DFT results

| formula | space group | system | functional | result |
|---|---|---|---|---|
| TaSiC2 | P3m1 | - | SCAN | electronic density of states near the Fermi level (within about 0.2 eV) 0.454 states/eV per atom; Fermi-surface average of vF 3.417 10⁵ m/s |
| SnReTe4 | P-6m2 | at 3 GPa | DFT (PBE) | magnetic moment per atom 0.05 μ_B/atom |